Relaxed structures from a DFT study of the gas-phase addition VOCl3 + HI → V(OH)Cl3I

They can include metastable forms and fragments. Learned potentials proposed many of the starting structures.

A free molecule (3 Cl, 1 H, 1 I, 1 O and 1 V atoms, singlet), relaxed in ωB97X-D3(BJ):
7
pbc="F F F"
V 0.121 0.294 -0.212
Cl -1.349 1.756 -0.663
Cl 2.034 1.052 0.308
Cl 0.66 -0.009 -2.308
I -0.362 -2.251 -0.391
O -0.405 -0.021 1.404
H -0.699 -0.821 1.863
